Computed values

With DFT-HSE06, we obtain for a complex of a missing oxygen atom and niobium at the titanium position in rutile TiO₂ (remark: sensitive to the host's soft mode; shallow levels aren't counted) a lowest stable charge of 0 e.